DFT results

Calculations on FeNi4Zn3 (space group P4/mmm) with DFT-PBEsol yield a density of states within about 0.4 eV of the Fermi level of 0.563 states/eV per atom, a spin polarisation near the Fermi level of -23.33 %, a shear modulus (Hill average) of 75.66 GPa, a Young's modulus (Hill average) of 199.0 GPa, an elastic constant C11 of 281.7 GPa and an elastic constant C12 of 91.13 GPa.
With vdW-DF-C09, we obtain for the (110) surface of Ti4MoCo3 (space group P4/mmm) (8.5 Å film) a work function of 3.9 eV.